Simulation summary

Calculations on Al3W2 (space group I4/mmm) with DFT-PBEsol yield an elastic constant C33 of 292.9 GPa, an elastic constant C44 of 109.9 GPa and a Poisson's ratio (Hill average) of 0.324.